Computed values

At the r²SCAN on HSE06 geometries level, a nearest-neighbor $\mathrm{Si_{B}}$–$\mathrm{V_{N}}$ pair in c-boron nitride (charge 0, spin 1, about C3v symmetry, nucleus: B with 4 N at 1.55 to 1.58 Å, 2.65 Å from the atom with the most spin, mean of 6 alike) (remark: in a test radical the isotropic part was over 25% off the all-electron value) shows an isotropic ¹¹B hyperfine coupling constant of 2.53 MHz and an A$_{dip}$(¹¹B) (A∥ = A$_{iso}$ + 2A_dip) of 0.69 MHz.